DFT results

Calculations on the reaction Ru(tmm)(CO)3* → Ru(CH2C(CH)CH2)(CO)3* + H* on Ru(10-11) (tmm: trimethylenemethane) with RPBE//rev-vdW-DF2 (remark: this method puts whole depositions too far uphill) yield a reaction energy (each species adsorbed separately) of -0.68 eV.